formula & system & theory & remark & ΔEel(separated reactants → reactant complex) [kJ/mol] & electronic energy of the first saddle point (Si–O bond making with H transfer) relative to the separated-reactant asymptote [kJ/mol] & adduct-intermediate electronic energy measured from the reactants at infinite separation [kJ/mol] & electronic energy of TS2 (Si-O bond cleavage and H transfer) relative to the separated reactants [kJ/mol] & electronic energy of the product complex relative to the isolated reactants [kJ/mol] \\
\hline
Si–O bond scission in Si(OH)3-OSi(OSiH3)3, a molecular model of SiO2, via acidic hydrolysis with H3O⁺ in water & explicit solvation by 3 further H2O, 1 mol dm⁻³ etchant, by an associative mechanism & ωB97M-V/SMD//B3LYP-D4 & this method missed its lab check; probably too high, as the hydronium must stay beside the bond & -42.4 & 7.6 & 6.8 & 14.3 & -16.2 \\